At the BSE on r²SCAN level, trifluorosulfonium tetrafluoroborate ((SF3)(BF4)) [R3] shows a X-ray linear dichroism (XLD) at the sulfur K edge of 2.16 Mb and an E_CBM − E_peak for the first S K-edge XANES peak (BSE) of 7.9 eV. At the BSE on r²SCAN level, sulphur dioxide (SO2) [Aea2] shows a X-ray linear dichroism (XLD) at the sulfur K edge of 0.87 Mb and an E_CBM − E_peak for the first S K-edge XANES peak (BSE) of 6.3 eV. According to BSE on r²SCAN, molybdenite (molybdenum disulphide) [P63/mmc] has a X-ray linear dichroism (XLD) at the sulfur K edge of 0.38 Mb and an E_CBM − E_peak for the first S K-edge XANES peak (BSE) of 0.2 eV. According to BSE on r²SCAN, Cu2HgGeSeS3 [Cm] has a X-ray linear dichroism (XLD) at the sulfur K edge of 0.46 Mb and an E_CBM − E_peak for the first S K-edge XANES peak (BSE) of -0.7 eV. At the BSE on r²SCAN level, SiSF8 [R3] shows a X-ray linear dichroism (XLD) at the sulfur K edge of 2.10 Mb and an E_CBM − E_peak for the first S K-edge XANES peak (BSE) of 7.9 eV. According to BSE on r²SCAN, F12 S2 Si1 [Pnnm] has a X-ray linear dichroism (XLD) at the sulfur K edge of 1.44 Mb and an E_CBM − E_peak for the first S K-edge XANES peak (BSE) of 7.4 eV.